Calculated properties

Calculations on ordered Ga0.8Al0.2P0.4As0.6(11-20) in R3m, #160 (5.9 Å thick) with PBEsol yield a VBM depth below vacuum of 5.22 eV. With PBE+D3(BJ), we obtain for a (10-10) film of MgTe (about 12 Å thick) a VBM depth below vacuum of 5.81 eV.